Calculated properties

NaBi2NbO6 (P21/c) by HSE → calculated Eg (direct) 3.586 eV
SrGe2I6 (C2/m) by r²SCAN+rVV10 → calculated Eg (direct) 2.626 eV